{"compound": "polar orthorhombic (Pca21) Hf0.5Zr0.5O2 with Dy on 12.5% of the cation sites and compensating vacancies on 3.12% of the O sites", "system": "stress-free, one quasi-random Hf14Zr14Dy4O62 cell", "method": "DFT-r2SCAN", "remark": "not checked against measurements", "B_H [GPa]": 201, "shear modulus G (VRH) [GPa]": 88}
{"compound": "an isolated pair of neutral Ge and La atoms", "system": "lowest electronic state found, relative to the separate atoms", "method": "scalar-relativistic r2SCAN", "remark": "not checked against measurements", "potential energy of interaction with the atoms 0.7 Å apart [eV]": 841.6, "potential energy of interaction with the atoms 0.8 Å apart [eV]": 506.0, "potential energy of interaction with the atoms 0.9 Å apart [eV]": 311.2}
{"compound": "alpha-quartz SiO2", "space_group": "P3221", "system": "interstitial Cu, net spin 1 μB at charge 0 and 0 μB at charge -1, in a metastable form at charge 0", "method": "HISS", "remark": "one charge is never the lowest (negative U); such values missed their lab check", "vertical luminescence energy for conduction-band electron capture, initial defect charge 0 [eV]": 3.09, "vertical optical transition energy for electron ionization at q = -1 [eV]": 5.62, "vertical PL energy, valence band hole captured by the defect at q = -1 [eV]": 3.35, "vertical hole photoionization energy of the defect in charge state 0 [eV]": 5.88}
{"compound": "an isolated pair of neutral Cd and Xe atoms", "system": "lowest electronic state found, the interaction energy over the bare nuclei's repulsion", "method": "scalar-relativistic r2SCAN", "remark": "not checked against measurements", "screening function at an interatomic distance of 0.35 Å": 0.0887, "screening function at an interatomic distance of 0.4 Å": 0.0707, "screening function at an interatomic distance of 0.45 Å": 0.0577, "screening function at an interatomic distance of 0.5 Å": 0.0475, "screening function at an interatomic distance of 0.6 Å": 0.0323, "screening function at an interatomic distance of 0.7 Å": 0.0221}